Computed values

* indium aluminum gallium nitride In₃AlGa₂N₆ (P31m), (101̄0) surface plane, slab thickness = 15.2 Å: PET-OMat-S+D3(BJ) (machine-learned potential) surface formation energy 1.47 J/m^2
* CoNi (R-3m), neutral Ni-on-Co antisite, 32-atom cell, Co-rich: DFT-r2SCAN defect formation enthalpy ΔH_f -0.02 eV
* WNbSi4 (I41/amd), (001) surface, 4.0 Å film: PET-MAD-S 1.6 (machine-learned potential) surface formation energy 1.95 J/m^2
* intermetallic CrAu₃ (Pm3̄m): DFT-r2SCAN magnetic moment per atom 1.16 μB per atom
* cadmium zinc oxide CdZnO₂ (P3m1): r2SCAN+D4 K_0 123 GPa
* In₆Te₃SeS₂, atomically thin sheet: r2SCAN+D4 theoretical band gap 1.65 eV
* niobium carbide NbC (F4̄3m), (110) surface plane, slab thickness = 3.4 Å: revPBE (remark: doubtful: it includes the strain energy of another functional's geometry) surface formation energy 1.93 J/m^2 [measured: NbC (Fm-3m): mean surface energy 2.35 J/m²]
* beryllium iodide BeI₂ (C2/c), Cu_Be, substituted fraction x = 1/10: PBEsol0 theoretical largest energy gap near the Fermi level 3.483 eV, theoretical energy gap between occupied and unoccupied states 1.584 eV, net spin magnetization integrated over the cell 1 μB, maximum local spin moment 0.361 μB
* indium gallium phosphide InGaP₂ (Pmc2₁): DFT-PBE cell length a 4.032 Å, b-axis lattice constant 7.017 Å, cell length c 6.649 Å, ρ 4.352 g/cm³, avg. NN distance r_NN 2.433 Å, average distance from P to its 4 nearest neighbors 2.483 Å
* intermetallic Zr₃Mn₂Ga₆ (Pmmn), Ge_Ga (9-fold site), 8.33% Ge substitution: DFT-r2SCAN density of states within about 0.4 eV of the Fermi energy 0.455 states/eV per atom, electron spin polarization in an energy window around E_F -10.00 %, net spin magnetization integrated over the cell 9.032 μB, maximum local spin moment 2.783 μB
* CdZnTe2 (R3m), (11-20) surface, 9.0 Å film: HSE06@PBE theoretical band gap 2.20 eV
* intermetallic FeCo₂ (P6̄m2), (112̄0) surface plane, slab thickness = 4.9 Å: DFT-PBEsol surface formation energy 2.72 J/m^2
* epsilon-FeSi-type NiSi, (001) surface plane, slab thickness = 11.2 Å: DFT-PBEsol surface formation energy 1.07 J/m^2
* Hf2S2SeTe (Pm): DFT (LDA) (remark: doubtful) density of states within about 0.2 eV of the Fermi energy 0.121 states/eV per atom
* wurtzite-derived MgGeN₂, (100) surface plane, slab thickness = 5.5 Å: DFT (LDA) (remark: doubtful: it includes the strain energy of another functional's geometry) surface formation energy 1.86 J/m^2
* WMoGeSi₃ (Amm2): DFT-PBE density of states within about 0.4 eV of the Fermi energy 0.160 states/eV per atom
* 4H-Ge (P6₃/mmc), Al_Ge (site 1 of 2), substituted fraction x = 1/32: DFT-PBEsol energy of substitution 0.31 eV
* indium bromide InBr (Cmcm), Zn_In, substituted fraction x = 1/12: DFT-PBEsol cell length a 4.562 Å, b-axis lattice constant 12.00 Å, cell length c 4.260 Å, average nearest-neighbor distance at the 9-coordinate dopant site 3.201 Å, change in average atomic volume -4.143 %
* intermetallic Zr₂Ga (I4/mcm), (101) surface plane, slab thickness = 6.3 Å: DFT-PBEsol density of states within about 0.2 eV of the Fermi energy 1.048 states/eV per atom
* CsRbNa₂H₄O₄ (Cm): DFT-PBE ρ 2.475 g/cm³, avg. NN distance r_NN 1.506 Å, cell length a 9.101 Å, b-axis lattice constant 8.339 Å, cell length c 6.264 Å, interaxial angle β in the conventional cell 110.3 deg
* yttrium scandium nitride YSc₂N₃ (C2/m), (010) surface plane, slab thickness = 9.9 Å: DFT-r2SCAN ionization potential 2.98 eV
* Al₂PAs (Pmn2₁): DFT-PBEsol VRH shear modulus G 42.56 GPa, Young's modulus (Voigt–Reuss–Hill average) 108.3 GPa, highest Γ-point phonon frequency of the simulation cell 425.9 1/cm
* titanium tungsten nitride TiWN (P3m1), (112̄0) surface plane, slab thickness = 7.5 Å: DFT-PBEsol avg. NN distance r_NN 2.021 Å, distance between the top and bottom atomic planes of the slab 5.983 Å, smallest interatomic separation 1.957 Å
* rock-salt ScN, (001) surface plane, slab thickness = 15.8 Å: PET-MAD-S 1.6+D3(BJ) (machine-learned potential) surface formation energy 1.83 J/m^2
* BaCa2As2 (Cmc21), (100) surface, 9.3 Å film: RPBE electron affinity (EA) 2.39 eV
* niobium tungsten oxide Nb₃WO₈ (C2/m): DFT-PBEsol density of states within about 0.4 eV of the Fermi energy 0.446 states/eV per atom
* tantalum niobium carbide TaNbC₂ (R3̄m), (112̄0) surface plane, slab thickness = 7.8 Å: MACE-MPA-0 (machine-learned potential) surface formation energy 2.63 J/m^2
* zinc indium aluminum oxide ZnInAlO₄ (Imma): DFT-r2SCAN cell length a 5.903 Å, b-axis lattice constant 6.121 Å, cell length c 8.571 Å
* WGeSi (I4mm): DFT-PBE cell length a 3.286 Å, cell length c 8.078 Å, ρ 10.83 g/cm³, avg. NN distance r_NN 2.645 Å, smallest interatomic separation 2.642 Å
* molybdenum carbide Mo₆C₅ (C2/m): r2SCAN+SOC density of states within about 0.4 eV of the Fermi energy 0.566 states/eV per atom
* Ti2N2O (Cmc21): MACE-MPA-0 (machine-learned potential) VRH shear modulus G 25.72 GPa, Young's modulus (Voigt–Reuss–Hill average) 68.69 GPa, Poisson's ratio (Voigt–Reuss–Hill average) 0.335, aggregate compressional wave velocity V_P 6.138 km/s, speed of sound (shear waves, polycrystal) 3.056 km/s, elastic Debye temperature θ_D 398.2 K
* PtNiGeSi (Pmc21): DFT-PBEsol mean atomic volume 14.0 Å3/atom